We ran B2GP-PLYP-D3(BJ)//ωB97X-D3(BJ) on the gas-phase dissociative ionization e⁻ + AsCl2(NHtBu) → AsCl(NHtBu)⁺ + Cl + 2 e⁻ (remark: not checked against measurements) and found that its 0 K thermochemical threshold energy is 9.96 eV.
When the gas-phase DEA channel Ge(SH)₂ + e⁻ → Ge(SH)⁻ + SH is calculated with PBE0-D3(BJ)//ωB97X-D3(BJ) (remark: not checked against measurements), the 0 K thermochemical threshold energy is 2.26 eV.
When the gas-phase ion-pair formation e⁻ + PhNMe2 → Ph⁺ + NMe2⁻ + e⁻ (parent molecule: N,N-dimethylaniline) is calculated with B2GP-PLYP-D3(BJ)//ωB97X-D3(BJ) (remark: not checked against measurements), the 0 K thermochemical threshold energy is 11.69 eV.
We ran r²SCAN-D4//ωB97X-D3(BJ) on the MnO₂Cl + O⁺ + 2e⁻ channel in the electron ionization of gas-phase MnO₃Cl (remark: not checked against measurements; the double hybrid and the other functionals disagree; a ground state's spin is unsure) and found that its 0 K thermochemical threshold energy is 17.53 eV.
When the electron-impact fragmentation of ZrCl₃(NCO) gas into the positive ion ZrCl₃⁺ and the negative ion NCO⁻ is calculated with B2GP-PLYP-D3(BJ)//ωB97X-D3(BJ) (remark: not checked against measurements), the 0 K thermochemical threshold energy is 9.44 eV.
When the gas-phase dissociative ionization e⁻ + SiMe3Et → SiMe3 + C2H5⁺ + 2 e⁻ is calculated with ωB97M-V//ωB97X-D3(BJ) (remark: not checked against measurements), the 0 K thermochemical threshold energy is 11.83 eV.
We ran r²SCAN-D4//ωB97X-D3(BJ) on the gas-phase dissociative electron attachment e⁻ + Zn(NEt2)2 → Zn(NEt2)⁻ + NEt2 (remark: not checked against measurements) and found that its 0 K thermochemical threshold energy is 1.67 eV.
When the gas-phase ion-pair formation e⁻ + Sb(OMe)2 → Sb(OMe)⁻ + OCH3⁺ (rearranged) + e⁻ is calculated with r²SCAN-D4//ωB97X-D3(BJ) (remark: not checked against measurements), the 0 K thermochemical threshold energy is 9.02 eV.
When the process e⁻ + RuH(PF₃)₄ → RuH(PF₃)₃ + PF₃⁻ (dissociative attachment, gas phase) is calculated with PBE0-D3(BJ)//ωB97X-D3(BJ) (remark: not checked against measurements), the 0 K thermochemical threshold energy is 2.10 eV.
We ran r²SCAN-D4//ωB97X-D3(BJ) on the gas-phase ion-pair formation e⁻ + TiCl2(NH3) → TiCl(NH3)⁺ + Cl⁻ + e⁻ (remark: not checked against measurements) and found that its 0 K thermochemical threshold energy is 7.49 eV.
When the gas-phase electron–SbHBr collision process yielding the SbBr⁺ fragment ion, a neutral H atom and 2 free electrons is calculated with CCSD(T)//ωB97X-D3(BJ) (remark: not checked against measurements), the 0 K thermochemical threshold energy is 10.70 eV.
We ran B2GP-PLYP-D3(BJ)//ωB97X-D3(BJ) on the gas-phase dissociative ionization e⁻ + CuH(vtms) → CuH⁺ + SiMe3(vinyl) + 2 e⁻ (vtms: vinyltrimethylsilane) (remark: not checked against measurements) and found that its 0 K thermochemical threshold energy is 11.36 eV.